DFT results

At the HSE06 on r2SCAN geometries level, an O atom (bonded to 1 In, 1 Ga and 2 Zn; to 1 Ga and 2 Zn without the defect; 3.08 Å from the defect) at an O vacancy (charge 0; the missing O was bonded to 1 Ga and 2 Zn; nearest metals Ga at 1.4 Å, Zn at 1.5 Å, Zn at 2.1 Å, Zn at 3.1 Å and In at 3.5 Å) in amorphous InGaZnO_x (In/Ga/Zn molar ratio 2/1/3) (remark: such values missed their lab check; a learned potential made the glass) shows a nuclear quadrupole coupling constant C_Q of ¹⁷O of 3.63 MHz. At the harmonic transition-state theory on r2SCAN+rVV10//rev-vdW-DF2 level, RuCl2(CO)3* → RuCl(CO)3* + Cl* on the Al-terminated RuAl(100) surface with 1.9 CH3CH(CH2)CH3/nm² preadsorbed (slab area 1.07 × 10⁻¹⁴ cm² per cell) (remark: the same calculation in rev-vdW-DF2 missed its lab check on clean surfaces' barriers; it may split as it lands; no saddle was found on the path; may be too fast, as any rise to the separated fragments isn't counted) shows a log10(k_1/s⁻¹), forward step, T = 200 °C of 11.9, a log10(k_1/s⁻¹), forward step, T = 300 °C of 12.2 and a log10(k_1/s⁻¹), forward step, T = 400 °C of 12.4. At the LAK on r2SCAN geometries level, an O atom (bonded to 1 In and 2 Ga; 2.75 Å from the defect) at an O vacancy holding two H (charge 0; as two H on metals; the missing O was bonded to 2 Ga and 1 Zn; nearest metals Ga at 1.7 Å, Zn at 2.6 Å, Ga at 2.6 Å, Ga at 3.1 Å and Ga at 3.1 Å) in amorphous In-Ga-Zn oxide (In:Ga:Zn = 1:2:1) (remark: such values missed their lab check; a learned potential made the glass; includes a lasting rearrangement of the glass) shows a nuclear quadrupole coupling constant C_Q of ¹⁷O of 5.40 MHz. According to optB88-vdW//rev-vdW-DF2, Ti(C6H6)2* dissociating to Ti(C6H6)* + C6H6* on Si/Ti-terminated C54 TiSi2(131) in the a < b < c axis convention (remark: the same calculation in rev-vdW-DF2 missed its lab check; the saddle is mainly another motion than the bond's breaking) has an energy barrier for the surface reaction from the adsorbed initial state of 0.55 eV and an E_TS relative to the gas-phase reactant of -0.94 eV. According to optB88-vdW//rev-vdW-DF2, the reaction Al(CH3CH(CH2)CH3)3* → Al(CH3CH(CH2)CH3)2* + CH3CH(CH2)CH3* on Al/Sc-terminated Al3Sc(111) precovered with 2.5 CH3CH(CH2)CH3 per nm² (slab area 2.03 × 10⁻¹⁴ cm² per cell) (remark: the same calculation in rev-vdW-DF2 missed its lab check on clean surfaces' barriers; any barrier to entering the layer is left out) has an E_TS relative to the gas-phase reactant of -1.12 eV. According to r2SCAN+rVV10, the band of the Zn-O stretch of OH2 bonded to Zn (mixed with the antisymmetric Zn-O stretch of OH bonded to three Zn; 4 modes per cell) on OH-covered wurtzite ZnO(10-10) with 3.0 terminal OH nm⁻², 3.0 bridging OH nm⁻² and 3.0 H2O nm⁻² (computational cell 1.3 nm² in area) has an average bond length for the stretching mode of 2.022 Å, a k_∥ (Cartesian, interatomic, along the bond) of 4.5 eV/Å² and a portion of the band attributable to the stated motion of 79 %. According to hybrid DFT (HSE06), interstitial O near the interface of Al2O3 on cation-terminated In0.5Ga0.5As(001) (6.0 Å into the In0.5Ga0.5As from interface 2, the lower cation-terminated (001) face of In0.5Ga0.5As against Al2O3, bonded to 1 As + 1 Ga + 1 In at charge +2, bonded to 2 Ga + 2 In at charge -2) (remark: one site in one model; its depth differs with its charge) has an integrated spin density in charge state +1 of 1 Bohr magnetons, a shortest bond length of the O atom, to As, charge state +1 of 1.800 Å, an IAO-based partial atomic charge on O at total charge +1 of -0.75 e and a maximum Hirshfeld spin moment on a single atom (As), charge state +1 of 0.66 Bohr magnetons. At the optB88-vdW//rev-vdW-DF2 level, the reaction Hf(CH3O)(MeCp)2(CH3)* + H* → Hf(CH3O)(MeCp)(CH3)* + MeCpH* on Si-terminated HfSi(210) (axes b < c < a) (MeCpH: 1-methylcyclopentadiene) (remark: the same calculation in rev-vdW-DF2 missed its lab check; the path may rise further; only an estimate, as no saddle converged) shows a reaction barrier referenced to the separately adsorbed reactants of 1.63 eV. At the PBEsol ΔSCF on r2SCAN+rVV10 geometries level, a surface N atom (bonded to 2 Si, and to W of the adsorbate; level with the adsorbate-free surface's top heavy atom; one of 2 alike) beside reacted WF6 (split into F4W (on N) and 2 × F (on Si)) on bare β-Si3N4(10-10) (coverage 0.76 per nm²) (remark: its lab check passed, but had no case like this; other products may be lower; less sure, as electrons probably drifted into a level that the hole pulls down) shows a binding energy E_b of the nitrogen 1s level with respect to the vacuum level of the surface without adsorbates (calibrated to one measured line) of 403.15 eV and a N 1s chemical shift referenced to the substrate's own N 1s line of -0.51 eV. At the DFT (PBEsol) level, perovskite-type SrZrO3 with 2 Y and 1 vacancy, both on the Sr sublattice, per 8 formula units (unstressed, most stable arrangement identified, Pm space group, pseudo-cubic notation with a ≤ b ≤ c) (remark: not checked against measurements; the cell is polar, so this may be a frozen ferroelectric's response; includes local shifts around the defects) shows an ionic polarisation using formal charges of 13.4 μC/cm2. At the r2SCAN on HSE06 geometries level, a La–Sc defect pair (LaZr–ScZr) in monoclinic zirconium dioxide (charge -1, spin 1/2, about C1 symmetry, nucleus: Zr with 7 O at 2.02 to 2.37 Å, 2.09 Å from the atom with the most spin) (remark: this charge is never the stable one; the isotropic part lacks core polarization; in a test radical the isotropic part was over 25% off the all-electron value) shows a ⁹¹Zr anisotropic hyperfine coupling constant b (A∥ = a + 2b) of -0.66 MHz. According to hybrid DFT (HSE06), freestanding monolayer h-BN with Ru substituted at the B site has a thermodynamically stable charge state with the Fermi level at mid-gap of 0.00 e, a q_max (stable charge states) of 1 e and a lower limit of the stable charge-state range of -1 e. According to PBEsol on HSE06 geometries, a Zn–H defect pair (Zn_Al–H_i) in sapphire (aluminum oxide) (charge +2, spin 1, about C1 symmetry, nucleus: Al with 6 O at 1.83 to 2.02 Å, 2.0 Å from the atom with the most spin) has a ²⁷Al C_Q of 5.30 MHz and an integrated spin magnetization in the atom's Voronoi volume of -0.008 electrons. According to rev-vdW-DF2, EtSH adsorbed on Pt(111), with a quarter layer of O in fcc hollows (2×2) (non-dissociative adsorption, θ = 0.94 nm⁻²) (remark: not checked against measurements) has an adsorption energy, defined as E(adsorbate/surface) − E(surface) − E(free adsorbate) of -1.43 eV. At the hybrid DFT (HSE06) level, Zn_Hf near the a-HfO2/a-InGaZnO4 interface (a-HfO2 side, 1.3 Å from interface 2, site with 6 O nearest neighbors) (remark: one site in one model) shows an integrated spin density in charge state +2 of 0.00 Bohr magnetons, a shortest bond length of the Zn atom, to O, charge state +2 of 1.917 Å and an IAO-based partial atomic charge on Zn at total charge +2 of 1.51 e. At the DFT (PBEsol) level, the polar Pca2₁ phase of HfO2 with 12.5 cat.% Sc and compensating vacancies on 3.12% of O sites (ε_biax = 0%, (001) film, one Hf28Sc4O62 SQS, monodomain, axes: 1 long, 3 along P (P = 0 in fluorite)) (remark: not checked against measurements) shows a stiffness tensor element c11 of 362 GPa, a stiffness tensor element c22 of 379 GPa, a stiffness tensor element c33 of 379 GPa, a stiffness tensor element c23 of 128 GPa, a stiffness tensor element c13 of 113 GPa and a stiffness tensor element c12 of 144 GPa.